α-SnS in Pnma, Zr substituting for Sn, 1 in 16 by DFT (r2SCAN) → a-axis lattice constant 11.84 angstrom, b lattice parameter 3.955 angstrom, c-axis length 4.314 angstrom, mean dopant–neighbour distance over the 3 closest atoms 2.506 angstrom, volume change per atom -1.586 %
SrCuGaN in P4/nmm, neutral Sr vacancy, 32-atom cell by OFR2 → density of states N(E) averaged over approximately EF ± 0.4 eV 0.245 states/eV per atom
CaAg3In in I4mm, (100) surface, 8.2 Å film by N12 (remark: doubtful: it includes the strain energy of another functional's geometry) → E_surf 0.70 J m⁻²
monoclinic IMgSbSe2 in C2/m, no. 12, (010) slab, 4.0 Å thick film by hybrid DFT (HSE06) → computed minimum direct band gap 2.925 eV
tetragonal ordered In0.6Al0.4As0.2Sb0.8 in I-4m2, no. 119, (100) slab, 8.9 Å thick film by hybrid DFT (HSE06) → E_surf 0.46 J m⁻²
trigonal N3Nb2Ta in P-3m1, no. 164, point defect V_Ta⁰, supercell of 48 atoms by hybrid DFT (HSE06) → density of states N(E) averaged over approximately EF ± 0.4 eV 0.149 states/eV per atom
cubic CoGeV in F-43m, no. 216 by hybrid DFT (HSE06) → computed widest DOS gap near the Fermi level EF 1.616 eV, computed energy gap between occupied and unoccupied states 1.616 eV
orthorhombic InMg2N4P in Pmn21, no. 31 by hybrid DFT (HSE06) → computed E_gap 3.25 eV
tetragonal Ag2LaZn2 in I4/mmm, no. 139, (100) slab, 8.5 Å thick film by hybrid DFT (HSE06) (remark: doubtful) → density of states N(E) averaged over approximately EF ± 0.2 eV 0.475 states/eV per atom
orthorhombic Cs2Se in Fdd2, no. 43, (010) slab, 19.2 Å thick film by HISS → computed E_gap 2.55 eV
ZrSnS3Se in P3m1, Pb substituting for Sn (site 1 of 2), 1 in 6 by HSE06+D3(BJ) → computed widest DOS gap near the Fermi level EF 0.919 eV, computed energy gap between occupied and unoccupied states 0.919 eV
orthorhombic Al2FeMn in Cmcm, no. 63, (110) slab, 12.2 Å thick film by PBEsol+DMFT → max. long-lived d moment (PM state) 2.931 μB, largest unscreened (instantaneous) d-shell local moment 3.199 μB
trigonal AlGaIn4N6 in P3, no. 143, point defect N_i⁰, supercell of 36 atoms by DD-PBE0 → computed energy gap between occupied and unoccupied states 0.564 eV, M_tot per cell 1 μB, maximum spin magnetic moment on a single atom 0.267 μB
Ir2Ni in Immm, (010) surface, 12.9 Å film by LDA (VWN) → computed E_gap 0.00 eV
IrN2 in P21/c, Pt substituting for Ir, 1 in 12 by GW (G0W0@HSE06) (remark: doubtful) → computed widest DOS gap near the Fermi level EF 0.679 eV, computed energy gap between occupied and unoccupied states 0.679 eV
monoclinic Ag2AlLa8 in C2/m, no. 12 by r2SCAN+SOC → density of states N(E) averaged over approximately EF ± 0.4 eV 1.004 states/eV per atom